Compound, Symmetry, Functional, Remark, γ_surf [J/m^2]
Mn₁₂As₃PTe₆(001) surface, Cm, r2SCAN+rVV10, may be polar, 0.59